Simulation summary

| compound | case | functional | remark | mean ICOHP of the intact Si–Co back bonds before modification, for surface Si bonded to 1 S of the added atoms [eV] | back-bond strength as mean ICOHP after modification, intact Si–Co bonds of surface Si bonded to 1 added S [eV] |
|---|---|---|---|---|---|
| initially bare CoSi2(111), ending in a Si-Co-Si trilayer, after adsorbing 0.9 S per nm² | 1.10 nm² cell | r2SCAN+rVV10 | from a provisional projection | -2.43 | -2.05 |